Calculated properties

ferroelectric NNaO2, (110)-oriented surface, d_slab = 11.9 Å | PET-MAD-S 1.6 (machine-learned potential) | surface formation energy: 0.17 J m-2